Rb2Np(PO4)2 [P-3] by r2SCAN+U -> Bader volume averaged over Rb sites 26.8 Å³, Bader volume averaged over Np sites 16.8 Å³, Bader volume averaged over P sites 2.8 Å³, Bader volume averaged over O sites 17.6 Å³
NaZn(SO4)F [C2/c] by r²SCAN -> Bader volume averaged over Na sites 8.5 Å³, Bader volume averaged over Zn sites 8.6 Å³, Bader volume averaged over S sites 3.5 Å³, Bader volume averaged over O sites 14.8 Å³, Bader volume averaged over F sites 12.7 Å³
Cs2Na2ThO4 [C2/m] by r²SCAN -> Bader volume averaged over Cs sites 36.5 Å³, Bader volume averaged over Na sites 9.5 Å³, Bader volume averaged over Th sites 19.1 Å³, Bader volume averaged over O sites 18.9 Å³
Y2Ge2O7 [P-1] by r²SCAN -> Bader volume averaged over Y sites 12.4 Å³, Bader volume averaged over Ge sites 7.7 Å³, Bader volume averaged over O sites 14.3 Å³
Cs2LiMoCl6 [R-3m] by r2SCAN+U+rVV10 -> Bader volume averaged over Cs sites 35.4 Å³, Bader volume averaged over Li sites 3.6 Å³, Bader volume averaged over Mo sites 13.9 Å³, Bader volume averaged over Cl sites 29.7 Å³
Mg2ZrN2 [P-3m1] by r2SCAN+rVV10 -> Bader volume averaged over Mg sites 12.5 Å³, Bader volume averaged over Zr sites 10.7 Å³, Bader volume averaged over N sites 16.2 Å³
Sc2Cu2Sn [Cmmm] by r²SCAN -> Bader volume averaged over Sc sites 11.9 Å³, Bader volume averaged over Cu sites 18.2 Å³, Bader volume averaged over Sn sites 30.7 Å³
RbGd2CuSe4 [Cmcm] by r2SCAN+rVV10 -> Bader volume averaged over Rb sites 25.8 Å³, Bader volume averaged over Gd sites 17.5 Å³, Bader volume averaged over Cu sites 14.7 Å³, Bader volume averaged over Se sites 34.0 Å³
Co28Al [I-43m] by r²SCAN -> Bader volume averaged over Co sites 11.1 Å³, Bader volume averaged over Al sites 6.2 Å³
HfZrCr4 [F222] by r²SCAN -> Bader volume averaged over Hf sites 16.3 Å³, Bader volume averaged over Zr sites 15.5 Å³, Bader volume averaged over Cr sites 16.3 Å³
CoPtZn6 [Fmmm] by r²SCAN -> Bader volume averaged over Co sites 12.8 Å³, Bader volume averaged over Pt sites 19.8 Å³, Bader volume averaged over Zn sites 12.8 Å³
HfTi5Pt6 [Cmmm] by r²SCAN -> Bader volume averaged over Hf sites 12.6 Å³, Bader volume averaged over Ti sites 9.9 Å³, Bader volume averaged over Pt sites 21.2 Å³
Ba4AuZn3 [Pmm2] by r²SCAN -> Bader volume averaged over Ba sites 34.5 Å³, Bader volume averaged over Au sites 39.6 Å³, Bader volume averaged over Zn sites 33.2 Å³
YScMgAg [F-43m] by r²SCAN -> Bader volume averaged over Y sites 18.9 Å³, Bader volume averaged over Sc sites 15.5 Å³, Bader volume averaged over Mg sites 21.8 Å³, Bader volume averaged over Ag sites 37.7 Å³
CsLiPbBr4 [P2_1/m] by r2SCAN+rVV10 -> Bader volume averaged over Cs sites 39.9 Å³, Bader volume averaged over Li sites 3.5 Å³, Bader volume averaged over Pb sites 25.2 Å³, Bader volume averaged over Br sites 40.1 Å³
VRuBi [P4/nmm] by r2SCAN+rVV10 -> Bader volume averaged over V sites 10.8 Å³, Bader volume averaged over Ru sites 18.2 Å³, Bader volume averaged over Bi sites 26.3 Å³
Ho(SeO3)F [P2_1/c] by r²SCAN -> Bader volume averaged over Ho sites 12.6 Å³, Bader volume averaged over Se sites 13.4 Å³, Bader volume averaged over O sites 13.6 Å³, Bader volume averaged over F sites 12.5 Å³
Mg2ZnAl2 [P4/mbm] by r²SCAN -> Bader volume averaged over Mg sites 7.5 Å³, Bader volume averaged over Zn sites 28.4 Å³, Bader volume averaged over Al sites 26.1 Å³
Sr2Pd6BiSb [C2/m] by r²SCAN -> Bader volume averaged over Sr sites 20.1 Å³, Bader volume averaged over Pd sites 23.0 Å³, Bader volume averaged over Bi sites 28.3 Å³, Bader volume averaged over Sb sites 24.6 Å³
CaPtZn4 [F-43m] by r²SCAN -> Bader volume averaged over Ca sites 11.9 Å³, Bader volume averaged over Pt sites 24.8 Å³, Bader volume averaged over Zn sites 14.1 Å³
KTlCoCl4 [P2_1/m] by r2SCAN+U+rVV10 -> Bader volume averaged over K sites 21.7 Å³, Bader volume averaged over Tl sites 29.7 Å³, Bader volume averaged over Co sites 12.3 Å³, Bader volume averaged over Cl sites 32.3 Å³
Sr2PdZn2P3 [P6_3/mmc] by r²SCAN -> Bader volume averaged over Sr sites 18.6 Å³, Bader volume averaged over Pd sites 22.4 Å³, Bader volume averaged over Zn sites 14.6 Å³, Bader volume averaged over P sites 26.7 Å³
K2Li2PaTe4 [C2/m] by r2SCAN+rVV10 -> Bader volume averaged over K sites 23.2 Å³, Bader volume averaged over Li sites 3.9 Å³, Bader volume averaged over Pa sites 23.5 Å³, Bader volume averaged over Te sites 52.8 Å³
CuH3IO6·H2O [P2_12_12_1] by r2SCAN+rVV10 -> Bader volume averaged over Cu sites 9.5 Å³, Bader volume averaged over H sites 1.5 Å³, Bader volume averaged over I sites 8.6 Å³, Bader volume averaged over O sites 14.5 Å³
Ta2Pd9Cu [P4/mmm] by r²SCAN -> Bader volume averaged over Ta sites 12.8 Å³, Bader volume averaged over Pd sites 15.7 Å³, Bader volume averaged over Cu sites 12.0 Å³
Cu4AgAu7 [P-1] by r²SCAN -> Bader volume averaged over Cu sites 11.6 Å³, Bader volume averaged over Ag sites 14.9 Å³, Bader volume averaged over Au sites 18.1 Å³
La2ZrPd9 [P4/mmm] by r²SCAN -> Bader volume averaged over La sites 18.0 Å³, Bader volume averaged over Zr sites 12.7 Å³, Bader volume averaged over Pd sites 18.1 Å³
Dy3NiGaSe7 [P63] by r²SCAN -> Bader volume averaged over Dy sites 16.6 Å³, Bader volume averaged over Ni sites 11.6 Å³, Bader volume averaged over Ga sites 13.2 Å³, Bader volume averaged over Se sites 29.1 Å³
Ca6As2PBr3 [C2/m] by r2SCAN+rVV10 -> Bader volume averaged over Ca sites 14.6 Å³, Bader volume averaged over As sites 41.5 Å³, Bader volume averaged over P sites 39.1 Å³, Bader volume averaged over Br sites 39.7 Å³
Ca3Au2Si3 [Cmcm] by r²SCAN -> Bader volume averaged over Ca sites 14.0 Å³, Bader volume averaged over Au sites 29.4 Å³, Bader volume averaged over Si sites 25.4 Å³
TlInPuCl6 [Pc] by r2SCAN+U -> Bader volume averaged over Tl sites 32.0 Å³, Bader volume averaged over In sites 31.3 Å³, Bader volume averaged over Pu sites 18.1 Å³, Bader volume averaged over Cl sites 31.1 Å³
Rb3GdBr2Cl4 [C2] by r2SCAN+rVV10 -> Bader volume averaged over Rb sites 28.6 Å³, Bader volume averaged over Gd sites 16.6 Å³, Bader volume averaged over Br sites 43.9 Å³, Bader volume averaged over Cl sites 36.3 Å³